When ordered Ge₀.₇₅Si₀.₂₅ (P4̄m2, #115) (+4.5% [001] uniaxial strain, lateral dimensions fixed) is calculated with HSE, the computed smallest direct gap is 1.032 eV.